Calculations on In on Ga's site next to interstitial O in beta-Ga2O3 in C2/m (charge -1, spin 1/2, on the Ga site with 6 O at a mean 2.00 Å, about C1 symmetry, nucleus: Ga with 6 O at 1.85 to 2.10 Å, 3.36 Å from the atom with the most spin) with DD-PBE0 on HSE06 geometries (remark: this charge is never the stable one; the isotropic part lacks core polarization) yield a gallium-69 contact hyperfine constant of -26.6 MHz and a Ga-69 dipolar hyperfine constant A<sub>dip</sub> (A∥ = A<sub>iso</sub> + 2A_dip) of 0.49 MHz.
Calculations on the aqueous oxidation of the In-As bond of In(OH)2(H2O)-AsH2 (a cluster model of InAs) by Br2 (3 further explicit waters, etchant at 1 mol/L, multistep oxidation) with PBE0-D3(BJ)/SMD//B3LYP-D4 (remark: this method missed its lab check; rough, as its top isn't a saddle; the metal has fewer neighbors than in many solids, so may react far more easily than its film; the metal may hold too few waters; ωB97M-V's barriers on metals are below measured ones) yield a Gibbs free energy barrier at 25 °C (largest rise from the reactants or any preceding minimum) of 4.2 kJ/mol and a log10 of the Eyring rate constant per bond (s⁻¹) at 25 °C and 1 M etchant of 12.0.
With PBE0-D3(BJ)//ωB97X-D3(BJ), we obtain for the protonolysis reaction RuOF<sub>4</sub>(g) + H<sub>2</sub>O<sub>2</sub>(g) → RuO(OOH)F<sub>3</sub>(g) + HF(g) (remark: the same calculation in ωB97M-V missed its lab check on transition metals' reaction enthalpies) a ΔH<sub>r</sub>(T = 298 K) of -68.1 kJ/mol.
With rev-vdW-DF2, we obtain for the band of the antisymmetric Si-C stretch of CH3 bonded to Si (mixed with the rock of CH3 bonded to Si; 2 modes per cell) at the reacting site after the step Ge-H* + SiMe3(NMe2) → Ge-SiMe3* + HNMe2 on Ge(111) with 100% of its topmost atoms present as Ge–H (one H each) (cell area 1.2 nm²) (remark: the product may have lower forms) an intensity-weighted mean harmonic frequency of 675 1/cm.